Simulation summary

## bare W(110), reaction Hf(NMe2)4 → C8H23HfN4* + H* (by C-H scission; Hf(NMe2)4 = tetrakis(dimethylamido)hafnium) at a full inhibitor layer of isopropanol (bound by iPrOH → C3H7O* + ½ H2; 4.0 per nm²), less one molecule per cell,, 1.48 nm² cell
r²SCAN+rVV10 results
remark: not checked against measurements
reaction energy to the adsorbed products, relative to the separated reactants: -0.88 eV

## Si at the Σ3 (112)[1-10] symmetric tilt grain boundary in fcc Al, substituting for Al 0.7 Å from the boundary plane, one solute atom per 0.78 nm²
r2SCAN results
remark: this method missed its lab check
impurity segregation energy with respect to the substitutional position in bulk Al (negative = attractive): -0.14 eV

## gas-phase dissociation BCl(OtBu)⁻ (in loosely held pieces) → BCl + OtBu⁻
ωB97M-V//ωB97X-D3(BJ) results
remark: not checked against measurements
energy change on dissociation at 0 K: 3.75 eV

## the gas-phase dissociation GaMe(OMe)⁺ → GaMe + OCH3⁺ (rearranged)
ωB97M-V//ωB97X-D3(BJ) results
remark: not checked against measurements
energy change on dissociation at 0 K: 2.81 eV

## C7H6N2(aq) ⇌ H⁺(aq) + C7H5N2⁻(aq), ligand, in any protonation state: benzimidazole
LC-ωPBE-D3(BJ)/SMD//B3LYP-D4 with no outer waters and a literature proton hydration energy results
remark: the same calculation in ωB97M-V/SMD missed its lab check; the method's mean absolute error on like measurements is 3.8 log units
acid dissociation constant (pKa) at 25 °C: 19.1

## amorphous SiO2 network, one Cl2 molecule, most stable site in a single supercell, center 3.34 Å from the nearest unperturbed host atom, shortest guest–host distance d(Cl–O) = 2.79 Å
r²SCAN+rVV10 results
remark: not checked against measurements; a learned potential made the glass
binding energy of the dissolved species in the host (free gas as zero, negative if bound): -0.58 eV
solution-energy zero-point correction ΔE_ZPE: 0.02 eV

## near-interface Si dangling bond with two O and one Si back-bonds at SiO2 on Si(001) (model 2), 0.9 Å into the amorphous SiO2 from interface 1, total charge 0, reaction: Si• + HF → Si-F + H
r²SCAN+rVV10 + transition-state theory with a kT/h prefactor results
remark: one path at one site in one model; a route with other bond changes is lower; the released atom ends up bonded, not free; an end point may not be fully relaxed; more than one step, with one saddle converged; not checked against measurements
order of magnitude, log10(k/s⁻¹), of the forward rate with zero-point vibrational energy correction at 125 °C: 3.3
order of magnitude, log10(k/s⁻¹), of the forward rate with zero-point vibrational energy correction at 400 °C: 7.5

## Ge(100)-2×1 saturated with one OH and one H per dimer (OH groups aligned on one side of the row), band of the O-H stretch of OH bonded to Ge (the higher in wavenumber of 2 such; one mode per cell) at the reacting site after the step O-H* + HfCl4 → O-HfCl3* + HCl, A_cell = 1.3 nm²
PBEsol results
remark: not checked against measurements; the product may have lower forms; rough, from few k-points
infrared band strength per cell, summed over the two in-plane axes: 3.6 km/mol

## an adlayer of NH on Co/Si-terminated CoSi2(110), 1.21 nm² cell
optB88-vdW//rev-vdW-DF2 results
remark: not checked against measurements; the surface itself rearranges
E_f per adsorbate at 8.2 nm⁻² (average, referenced to NH3(g) and H2(g)): -0.64 eV
E_f per adsorbate at 9.1 nm⁻² (average, referenced to NH3(g) and H2(g)): -0.56 eV
E_f per adsorbate at 9.9 nm⁻² (average, referenced to NH3(g) and H2(g)): -0.50 eV

## H interstitial in amorphous Ga-Zn-O (Ga:Zn = 1:2), simulation cell of 156 atoms, sample ID 3
r²SCAN + transition-state theory results
remark: a learned potential made the glass; not checked against measurements
H/D diffusivity ratio, DH/DD, at 100 °C: 2.4
H/D diffusivity ratio, DH/DD, at 200 °C: 2.0
H/D diffusivity ratio, DH/DD, at 300 °C: 1.8
H/D diffusivity ratio, DH/DD, at 400 °C: 1.6

## P21/c HfO2 co-doped with 6.25% V on the cation sublattice and 3.12% N on the anion sublattice, stress-free, Hf30V2O62N2 SQS supercell, one configuration
r2SCAN results
remark: not checked against measurements
short lattice constant of the pseudocubic cell: 5.112 Å
intermediate pseudocubic lattice constant: 5.152 Å
largest of the three pseudocubic cell lengths: 5.296 Å

## Cl-terminated Si(001)-(2×1), reaction SiCl2(g) + Cl* → SiCl3* (insertion in a surface bond) at a surface Si atom, lateral cell area of 2.36 nm²
ωB97M-V//r²SCAN+rVV10 results
remark: not checked against measurements
binding energy before reaction (negative if bound): -0.31 eV
reaction energy from separated reactants to product: -1.50 eV

## interstitial H near the interface of amorphous SiO2 on amorphous InGaZnO4 (model 2), 0.4 Å from interface 2 in a-SiO2, bonded to 1 O for q = +1 and to 1 Zn for q = -1
HSE06 results
remark: one site in one model; the H stays a proton, with its electrons on the stack's own atoms
spin-only total magnetic moment of the supercell, charge state 0: 1 μB
d_min of the H atom (bond to O, q = 0): 0.989 Å
net atomic charge on the H atom from IAO population analysis, charge state 0: 0.31 e
largest atomic Hirshfeld spin population, on Zn, charge state 0: 0.50 μB

## non-crystalline Ga-Zn oxide of metal composition Ga:Zn = 1:5, Zn atom (bonded to 4 O at 1.92 to 2.06 Å), defect-free quenched configuration #1
HSE06 on r²SCAN geometries results
remark: such values missed their lab check; a learned potential made the glass
C_Q (e²qQ/h) of ⁶⁷Zn: 23.7 MHz

## gaseous Al(vinyl)2, name: divinylaluminium
CCSD(T)//ωB97X-D3(BJ) results
remark: not checked against measurements
vertical ionization potential: 7.21 eV
adiabatic ionisation energy: 6.30 eV
vertical electron affinity: 0.80 eV
electron affinity E(optimized neutral) − E(optimized anion): 1.21 eV
vertical detachment energy of the anion: 1.51 eV

## an isolated pair of neutral Br and W atoms, lowest electronic state found, spin-unrestricted
scalar-relativistic r²SCAN results
expectation value of S² at a separation of 1.4 Å: 0.76
expectation value of S² at a separation of 1.5 Å: 0.76
expectation value of S² at a separation of 1.6 Å: 3.77
expectation value of S² at a separation of 1.8 Å: 8.76
expectation value of S² at a separation of 2 Å: 8.76
expectation value of S² at a separation of 2.2 Å: 8.77

## CH3N(C)CH3 adsorbed on Cu(111)
rev-vdW-DF2 results
d(C_ads–Cu_surf), shortest: 1.92 Å
r_max(C–N), adsorbate-internal bonds: 1.46 Å

## the gas-phase dissociation GeEtCl⁺ → GeEt + Cl⁺
ωB97M-V//ωB97X-D3(BJ) results
remark: not checked against measurements
energy change on dissociation at 0 K: 8.70 eV

## nickel-doped HfO2 in the polar Pca2_1 phase, Ni on 6.25% of cation sites with compensating V_O on 3.12% of O sites, stress-free, one Hf30Ni2O62 SQS, monodomain, 1 = long axis, 3 = polarization direction with fluorite as the nonpolar reference
HSE06 results
remark: not checked against measurements
C11: 350 GPa
C22: 390 GPa
C33: 403 GPa
C23: 131 GPa
C13: 105 GPa
C12: 135 GPa

## interstitial H in amorphous In2O3, mean over sites
HSE06 results
remark: a learned potential made the glass; not checked against measurements; some of its traps are shallow in r2SCAN, and may ionise in a larger cell
ΔE(hydride → OH beside 2 trapped e⁻, q = -1): -0.68 eV

## Mo (No. 229), Au_Mo at the 71° mixed 1/2⟨111⟩ dislocation, b = 1/2⟨111⟩, line direction ⟨111⟩, slip plane (110), defect spacing of 8.1 Å along the line
PBEsol results
Au nearest-neighbour distance in bulk: 2.77 Å
Löwdin partial charge of Au in bulk material: 0.58 e

## H3PO4-aided reaction of Si(NH2)3-NH2 (SiN cluster model) with liquid water to break the Si-N bond, 3 added explicit waters, c(etchant) = 1 mol/L, along the associative path
ωB97M-V/C-PCM//B3LYP-D4 results
remark: this method missed its lab check
free energy of the Si–N bond-breaking transition state TS4 relative to the isolated reactants at 25 °C: -29.6 kJ mol⁻¹
ΔG of the product complex vs. separated reactants (25 °C): -110.3 kJ mol⁻¹

## pristine Si-terminated (100) surface of MnP-type NiSi, termination with the outermost layer 0.87 Å above the (Ni) layer beneath it, primitive surface unit cell
r²SCAN + Boltzmann transport results
remark: this method missed its lab check on pure metals
1 − p, with p the Fuchs specularity parameter (0 for specular reflection): 0.343
excess resistivity × film thickness per surface, thick-film limit, mean over current directions: 8.17 μΩ cm nm
surface-scattering contribution to the resistivity–thickness product per surface, thick-film limit, current along [010]: 10.08 μΩ cm nm
surface-scattering contribution to the resistivity–thickness product per surface, thick-film limit, current along [001]: 6.27 μΩ cm nm
drift-momentum loss fraction 1 − p on electron scattering, as calculated before relaxation (specular = 0): 0.348
(ρ_film − ρ0)·t/2 for a thick film with two identical, totally diffuse surfaces: 23.83 μΩ cm nm

## clean (0001) facet of Co, reaction CoCp2 → C10H9Co* + H* (by C-H scission; CoCp2 = bis(cyclopentadienyl)cobalt) at a full inhibitor layer of aniline (bound by aniline → C6H6N* + ½ H2; 2.0 per nm²), less one molecule per cell,, slab cell with a surface area of 1.47 nm²
optB88-vdW//r²SCAN+rVV10 results
remark: not checked against measurements; an unconfirmed saddle
saddle-point energy relative to the isolated reactants: -0.83 eV
activation barrier relative to the adsorbed state: 0.35 eV
change in transition-state energy due to the inhibitor (inhibited − uninhibited, most favorable site on each): 0.19 eV

## non-crystalline In-Ga oxide of metal composition In:Ga = 1:1, O atom (bonded to 2 In and 2 Ga; 3.01 Å from the defect) at an O vacancy holding one H (charge +1; as H on metal; the missing O was bonded to 4 In; nearest metals In at 2.2 Å, In at 2.3 Å, In at 2.4 Å, In at 2.5 Å and In at 3.7 Å)
r2SCAN results
remark: such values missed their lab check; a learned potential made the glass
nuclear quadrupole coupling constant C_Q of ¹⁷O: 2.46 MHz
asymmetry ηQ of the quadrupole coupling tensor: 0.25

## reaction ZrCp2* → Zr(cyclo[CCHCHCHCH])(Cp)* + H* on Si-terminated ZrSi2(021) (axes c < a < b)
harmonic transition-state theory on r²SCAN+rVV10//rev-vdW-DF2 results
remark: the same calculation in rev-vdW-DF2 missed its lab check on barriers
log10 of the forward rate coefficient in s⁻¹ at 200 °C: 9.1
log10 of the forward rate coefficient in s⁻¹ at 300 °C: 9.8
log10 of the forward rate coefficient in s⁻¹ at 400 °C: 10.3
log10 of the backward rate constant in site⁻¹ s⁻¹ at 300 °C and unit coverages: -2.2

## oxygen interstitial defect in amorphous In-Ga-Zn oxide of metal composition In:Ga:Zn = 2:1:2, at a site where it rests at charge 0 as a peroxide ion, with O bonded to Zn at 2.10 Å, In at 2.20 Å, In at 2.21 Å, and O bonded to In at 2.28 Å, In at 2.41 Å, In at 2.51 Å
HISS results
remark: a learned potential made the glass; not checked against measurements, and a related check on crystals missed; one site in one model
(-2/0) defect level below the bottom of the conduction band: 1.27 eV
(-2/0) defect level above the top of the valence band: 2.03 eV

## gaseous Si(O)H(OH)⁻, doublet, anion of: hydrido(hydroxo)oxosilicon
ωB97X-D3(BJ) results
shortest center-to-ligand Si-O distance: 1.564 Å
longest center-to-ligand Si–O distance: 1.713 Å
Si–H interatomic distance (central atom to ligand): 1.534 Å
smallest H–Si–O bond angle: 101 °
maximum bond angle θ(H-Si-O): 117 °
θ_O-Si-O: 114 °

## Si3N4 on (001)-oriented Si, Si atom (bonded to 1 H at 1.48 Å and 3 Si at 2.31 to 2.34 Å; bonded to the added H; 5.4 Å into the Si from the interface) at a Si vacancy with added 2 H (charge -1; spin moment 1 μB; 4.3 Å into the Si from the interface) in a stack
r²SCAN ΔSCF on HSE06 geometries results
remark: atoms' shifts narrowly missed their lab check; one small model of the interface; the mean of any spin-split line; the frozen core made Si's shifts 12% too large in test molecules
Si 2p chemical shift relative to the same atom in the absence of the defect: -0.40 eV

## CW (No. 187), freestanding 1.77 nm thick membrane with (10-10) surface orientation, made, C-terminated upper face, dissimilar lower face, 14 atomic layers
r2SCAN results
remark: magnetic here, unlike the bulk, perhaps spuriously
geometry-optimised interlayer separation (layers 1 and 2 from the top): 0.621 Å
geometry-optimised interlayer separation (layers 2 and 3 from the top): 1.708 Å
geometry-optimised interlayer separation (layers 3 and 4 from the top): 0.833 Å

## gas-phase dissociation Mo(NtBu)2H → Mo(NtBu)H + NtBu
r²SCAN-D4//ωB97X-D3(BJ) results
remark: not checked against measurements; the double hybrid and the other functionals disagree
BDE(0 K): 4.76 eV

## Ir(cyclo[CCHCHCHCH])* dissociation on Al/Ir-terminated IrAl(110) (yielding Ir* + cyclo[CCHCHCHCH]*)
RPBE//rev-vdW-DF2 results
remark: this method puts whole depositions too far uphill
energy change of the surface reaction, each species adsorbed on its own: 1.30 eV